| formula | system | method | remark | EA [eV] |
|---|---|---|---|---|
| tungsten disulfide (WS₂) | atomically thin sheet | PBEsol+SOC | - | 3.84 |
| Al2SeS | sheet | r2SCAN+D3(BJ) | - | 3.90 |
| BiSb₃Te₆ | atomically thin sheet | LAK | - | 4.14 |
| Sn₂SO | atomically thin sheet, both in-plane lattice constants changed by +2% | RPBE | doubtful | 3.36 |
| WSeTe | atomically thin sheet, both in-plane lattice constants changed by -0.5% | PBEsol | doubtful | 3.87 |
| ordered Cd₀.₅Zn₀.₅Cl₂ | atomically thin sheet | PBEsol+D3(BJ) | - | 3.26 |
| tungsten diselenide (WSe₂) | atomically thin sheet | HSEsol | - | 3.33 |
| BiSbSe₂Te | atomically thin sheet, both in-plane lattice constants changed by +2% | LDA | - | 5.10 |